First-principles data

| Compound | System | Theory | Remark | Result |
|---|---|---|---|---|
| amorphous oxide with a metal composition of In:Ga:Zn = 2:1:1 | O atom (neighbours In at 2.02 Å (which has 5 O), In at 2.14 Å (6 O), In at 2.14 Å (6 O)), pristine structure from quench run 2, 1 eV line broadening, absolute energy scale set by the measured peak of ZnO | r2SCAN with half a core hole | not checked against measurements; a learned potential made the glass | maximum cross-section σ<sub>max</sub> of the 1st of 5 O K-edge absorption peaks 0.87 Mb; X-ray absorption cross-section σ at the 2nd of 5 O K-edge peaks 0.80 Mb; maximum cross-section of the 3rd of 5 peaks in the O K-edge absorption spectrum 0.92 Mb; absolute height of the 4th of 5 oxygen K-edge XAS peaks 0.47 Mb; absolute height of the 5th of 5 oxygen K-edge XAS peaks 0.42 Mb |
| amorphous oxide with a metal composition of In:Ga:Zn = 1:2:1 | O atom (neighbours Ga at 1.89 Å (which has 4 O), In at 2.14 Å (6 O), In at 2.18 Å (5 O), In at 2.47 Å (6 O)), pristine structure from quench run 4, 1 eV line broadening, absolute energy scale set by the measured peak of ZnO | r2SCAN with a full core hole | not checked against measurements; a learned potential made the glass | maximum cross-section σ<sub>max</sub> of the 1st of 2 O K-edge absorption peaks 1.04 Mb; X-ray absorption cross-section σ at the 2nd of 2 O K-edge peaks 0.99 Mb |
| amorphous oxide with a metal composition of In:Ga:Zn = 5:1:6 | O atom (of a hydroxyl; neighbours Zn at 2.02 Å (which has 4 O), In at 2.13 Å (5 O), In at 2.52 Å (6 O); H at 1.014 Å; 1.01 Å from the defect) at interstitial H (charge +1; as a hydroxyl; nearest metals Zn at 2.5 Å, In at 2.5 Å, Ga at 2.6 Å, Zn at 2.7 Å and Zn at 3.0 Å), 1 eV line broadening, absolute energy scale set by the measured peak of ZnO | r2SCAN with half a core hole | not checked against measurements; a learned potential made the glass; includes a lasting rearrangement of the glass | maximum cross-section σ<sub>max</sub> of the 1st of 3 O K-edge absorption peaks 0.63 Mb; X-ray absorption cross-section σ at the 2nd of 3 O K-edge peaks 0.58 Mb; maximum cross-section of the 3rd of 3 peaks in the O K-edge absorption spectrum 1.37 Mb |
| amorphous oxide with a metal composition of In:Ga:Zn = 3:1:2 | O atom (neighbours Ga at 1.89 Å (which has 4 O), Ga at 1.90 Å (3 O), Zn at 2.05 Å (4 O), Zn at 2.37 Å (4 O); 2.36 Å from the defect) at an O vacancy (charge 0; the missing O was bonded to 1 In, 1 Ga and 2 Zn; nearest metals Ga at 1.7 Å, In at 1.9 Å, Zn at 2.4 Å, Zn at 2.9 Å and Zn at 2.9 Å), 1 eV line broadening, absolute energy scale set by the measured peak of ZnO | r2SCAN with a full core hole | not checked against measurements; a learned potential made the glass; includes a lasting rearrangement of the glass | maximum cross-section σ<sub>max</sub> of the 1st of 3 O K-edge absorption peaks 1.26 Mb; X-ray absorption cross-section σ at the 2nd of 3 O K-edge peaks 1.01 Mb; maximum cross-section of the 3rd of 3 peaks in the O K-edge absorption spectrum 0.39 Mb |
| amorphous InGaZnO4 (cooled at 3 K/ps) | O atom (neighbours Zn at 1.87 Å (which has 4 O), Ga at 1.90 Å (5 O), In at 2.12 Å (6 O)), defect-free, quenched sample 3, 1 eV broadening, energy scale calibrated to ZnO's measured peak | LAK with a full core hole on r2SCAN geometries | not checked against measurements; a learned potential made the glass | maximum cross-section σ<sub>max</sub> of the 1st of 4 O K-edge absorption peaks 1.04 Mb; X-ray absorption cross-section σ at the 2nd of 4 O K-edge peaks 0.73 Mb; maximum cross-section of the 3rd of 4 peaks in the O K-edge absorption spectrum 0.50 Mb; absolute height of the 4th of 4 oxygen K-edge XAS peaks 0.50 Mb |
| amorphous indium-gallium oxide (1:1 In:Ga) | O atom (neighbours Ga at 1.86 Å (which has 4 O), Ga at 1.90 Å (4 O), Ga at 1.92 Å (4 O); 2.61 Å from the defect) at an O vacancy (charge 0; the missing O was bonded to 2 In and 1 Ga; nearest metals In at 1.6 Å, In at 1.8 Å, Ga at 2.2 Å, Ga at 3.6 Å and Ga at 3.7 Å), 1 eV line broadening, absolute energy scale set by the measured peak of ZnO | LAK with a full core hole on r2SCAN geometries | not checked against measurements; a learned potential made the glass | oxygen K-shell absorption cross-section σ at the spectrum's only peak 1.43 Mb |
| amorphous oxide with a metal composition of In:Ga:Zn = 10:1:1 | O atom (neighbours Zn at 2.02 Å (which has 5 O), In at 2.12 Å (5 O), In at 2.19 Å (6 O), In at 2.23 Å (6 O); 2.54 Å from the defect) at an O vacancy (charge 0; the missing O was bonded to 4 In; nearest metals In at 1.7 Å, In at 2.3 Å, In at 2.6 Å, In at 2.7 Å and Ga at 3.4 Å), 1 eV line broadening, absolute energy scale set by the measured peak of ZnO | LAK with a full core hole on r2SCAN geometries | not checked against measurements; a learned potential made the glass; it may ionize in a larger cell | maximum cross-section σ<sub>max</sub> of the 1st of 3 O K-edge absorption peaks 0.92 Mb; X-ray absorption cross-section σ at the 2nd of 3 O K-edge peaks 0.63 Mb; maximum cross-section of the 3rd of 3 peaks in the O K-edge absorption spectrum 0.37 Mb |
| amorphous oxide with a metal composition of In:Ga:Zn = 4:2:3 | O atom (neighbours In at 2.12 Å (which has 6 O), In at 2.14 Å (5 O), In at 2.20 Å (6 O), Zn at 2.26 Å (5 O)), pristine structure from quench run 4, 1 eV line broadening, absolute energy scale set by the measured peak of ZnO | LAK with a full core hole on r2SCAN geometries | not checked against measurements; a learned potential made the glass | maximum cross-section σ<sub>max</sub> of the 1st of 2 O K-edge absorption peaks 0.97 Mb; X-ray absorption cross-section σ at the 2nd of 2 O K-edge peaks 0.73 Mb |
| amorphous oxide with a metal composition of In:Ga:Zn = 1:3:2 | O atom (of a hydroxyl; neighbours Zn at 2.00 Å (which has 4 O), Zn at 2.06 Å (4 O), In at 2.26 Å (5 O); H at 1.000 Å; 1.0 Å from the defect) at interstitial H (charge +1; as a hydroxyl; nearest metals Zn at 2.5 Å, In at 2.5 Å, Ga at 2.5 Å, Zn at 2.6 Å and In at 2.7 Å), 1 eV line broadening, absolute energy scale set by the measured peak of ZnO | r2SCAN with half a core hole | not checked against measurements; a learned potential made the glass | maximum cross-section σ<sub>max</sub> of the 1st of 2 O K-edge absorption peaks 0.79 Mb; X-ray absorption cross-section σ at the 2nd of 2 O K-edge peaks 1.49 Mb |
| amorphous oxide with a metal composition of In:Ga:Zn = 4:1:1 | O atom (neighbours In at 2.10 Å (which has 5 O), In at 2.19 Å (6 O), In at 2.27 Å (6 O), In at 2.33 Å (6 O)), pristine structure from quench run 2, 1 eV line broadening, absolute energy scale set by the measured peak of ZnO | r2SCAN with half a core hole | not checked against measurements; a learned potential made the glass | maximum cross-section σ<sub>max</sub> of the 1st of 2 O K-edge absorption peaks 1.23 Mb; X-ray absorption cross-section σ at the 2nd of 2 O K-edge peaks 0.88 Mb |
| amorphous In-Ga oxide (In:Ga = 3:1) | O atom (neighbours In at 2.13 Å (which has 6 O), In at 2.16 Å (6 O), In at 2.16 Å (6 O), In at 2.18 Å (6 O)), defect-free, quenched sample 1, 1 eV broadening, energy scale calibrated to ZnO's measured peak | r2SCAN with a full core hole | not checked against measurements; a learned potential made the glass | maximum cross-section σ<sub>max</sub> of the 1st of 2 O K-edge absorption peaks 1.28 Mb; X-ray absorption cross-section σ at the 2nd of 2 O K-edge peaks 0.97 Mb |
| amorphous In-Zn oxide (In:Zn = 1:3) | O atom (neighbours Zn at 1.96 Å (which has 4 O), In at 2.18 Å (6 O), In at 2.26 Å (6 O), In at 2.38 Å (6 O); 3.27 Å from the defect) at an O vacancy (charge 0; the missing O was bonded to 1 In and 3 Zn; nearest metals Zn at 1.8 Å, Zn at 1.8 Å, Zn at 1.8 Å, In at 2.2 Å and Zn at 3.1 Å), 1 eV broadening, energy scale calibrated to ZnO's measured peak | r2SCAN with half a core hole | not checked against measurements; a learned potential made the glass; includes a lasting rearrangement of the glass | maximum cross-section σ<sub>max</sub> of the 1st of 2 O K-edge absorption peaks 0.87 Mb; X-ray absorption cross-section σ at the 2nd of 2 O K-edge peaks 1.10 Mb |
| amorphous In-Ga-Zn oxide (In:Ga:Zn = 5:1:3) | O atom (neighbours Ga at 1.86 Å (which has 4 O), In at 2.10 Å (5 O), In at 2.27 Å (6 O); 2.73 Å from the defect) at an O vacancy (charge +2; the missing O was bonded to 1 In, 1 Ga and 2 Zn; nearest metals Zn at 2.0 Å, Zn at 2.3 Å, In at 2.6 Å, Ga at 2.9 Å and Ga at 3.2 Å), 1 eV broadening, energy scale calibrated to ZnO's measured peak | r2SCAN with a full core hole | not checked against measurements; a learned potential made the glass; includes a lasting rearrangement of the glass | maximum cross-section σ<sub>max</sub> of the 1st of 4 O K-edge absorption peaks 1.19 Mb; X-ray absorption cross-section σ at the 2nd of 4 O K-edge peaks 0.82 Mb; maximum cross-section of the 3rd of 4 peaks in the O K-edge absorption spectrum 0.67 Mb; absolute height of the 4th of 4 oxygen K-edge XAS peaks 0.39 Mb |
| amorphous oxide with a metal composition of In:Ga:Zn = 1:1:2 | mean spectrum of 32 random O atoms, undefected, smeared by 1 eV, with the energy correction that puts the ZnO peak at its measured position | r2SCAN with a full core hole | not checked against measurements; a learned potential made the glass | oxygen K-shell absorption cross-section σ at the spectrum's only peak 0.93 Mb |
| amorphous oxide with a metal composition of In:Ga:Zn = 3:1:1 | O atom (neighbours Ga at 1.85 Å (which has 4 O), Zn at 1.95 Å (4 O), In at 2.24 Å (6 O), In at 2.30 Å (5 O)), pristine structure from quench run 4, 1 eV line broadening, absolute energy scale set by the measured peak of ZnO | r2SCAN with a full core hole | not checked against measurements; a learned potential made the glass | maximum cross-section σ<sub>max</sub> of the 1st of 4 O K-edge absorption peaks 1.17 Mb; X-ray absorption cross-section σ at the 2nd of 4 O K-edge peaks 0.69 Mb; maximum cross-section of the 3rd of 4 peaks in the O K-edge absorption spectrum 0.74 Mb; absolute height of the 4th of 4 oxygen K-edge XAS peaks 0.40 Mb |
| amorphous oxide with a metal composition of In:Ga:Zn = 1:3:6 | O atom (neighbours Zn at 1.90 Å (which has 4 O), Zn at 1.91 Å (4 O), In at 2.00 Å (4 O); 3.73 Å from the defect) at an O vacancy (charge +2; the missing O was bonded to 1 Ga and 2 Zn; nearest metals Ga at 1.8 Å, Zn at 2.6 Å, Zn at 3.0 Å, Zn at 3.3 Å and Zn at 3.5 Å), 1 eV line broadening, absolute energy scale set by the measured peak of ZnO | r2SCAN with half a core hole | not checked against measurements; a learned potential made the glass; includes a lasting rearrangement of the glass | maximum cross-section σ<sub>max</sub> of the 1st of 3 O K-edge absorption peaks 1.28 Mb; X-ray absorption cross-section σ at the 2nd of 3 O K-edge peaks 0.52 Mb; maximum cross-section of the 3rd of 3 peaks in the O K-edge absorption spectrum 0.43 Mb |